Simulation summary

## CoAgSi₄ in R3̄m, no. 166
PBEsol results
mean atomic volume: 15 Å³/atom

## In₅As₃Sb₂ in Imm2, no. 44
MACE-MPA-0 (machine-learned potential) results
mean atomic volume: 32 Å³/atom